crystal, space group, case, theory, remark, result
CsRbAgSbCl6, F-43m, -, DFT-r2SCAN, -, hole effective mass m_h* harmonically averaged over directions 0.395 m₀; maximum zone-centre phonon frequency ω_max of the modelled cell 275.4 cm-1
PtPdSe2S2, Pc, "sheet, 1 layer", DFT (LDA), -, hole effective mass m_h* harmonically averaged over directions 0.893 m₀
Sc3In2GaN6, R3, -, r²SCAN+D3(BJ), doubtful, hole effective mass m_h* harmonically averaged over directions 2.014 m₀
Sn3S2Se4, R3, "sheet, 1 layer", DFT-PBE, -, hole effective mass m_h* harmonically averaged over directions 0.756 m₀
TlAg3Se2, C2/m, -, DFT-r2SCAN, -, hole effective mass m_h* harmonically averaged over directions 0.348 m₀
In3Ga3Se4Te2, Cm, -, revPBE+D3(BJ), -, hole effective mass m_h* harmonically averaged over directions 0.150 m₀
SnSi7C8, F-43m, -, DFT-PBE, -, hole effective mass m_h* harmonically averaged over directions 0.650 m₀
ordered SnSe0.5Te0.5, C2/m, "sheet, 2 layers", rev-vdW-DF2, -, hole effective mass m_h* harmonically averaged over directions 0.088 m₀
ordered AlP0.6As0.4, R3m, -, rSCAN, -, hole effective mass m_h* harmonically averaged over directions 0.322 m₀
ordered Mg0.25Cd0.5Zn0.25S, P3m1, -, DFT-PBE, -, hole effective mass m_h* harmonically averaged over directions 0.502 m₀
GeSb2STe3, R3m, -, DFT (LDA), doubtful: the gap is so narrow that the bands may be inverted, hole effective mass m_h* harmonically averaged over directions 0.092 m₀
cotunnite-type ZrO2, Pnma, -, DFT-r2SCAN, -, hole effective mass m_h* harmonically averaged over directions 1.210 m₀
ordered Ga0.5Al0.5Sb0.75As0.25, Cm, -, PW91, doubtful: the gap is so narrow that the bands may be inverted, hole effective mass m_h* harmonically averaged over directions 0.073 m₀
Ga2Al3NP4, Cm, -, DFT-PBEsol, doubtful, hole effective mass m_h* harmonically averaged over directions 0.310 m₀
Mg2CdSnZn4O8, P1, -, mBJ, -, hole effective mass m_h* harmonically averaged over directions 2.289 m₀
ZrSSe, P3m1, "sheet, 2 layers", DFT-r2SCAN, -, hole effective mass m_h* harmonically averaged over directions 0.239 m₀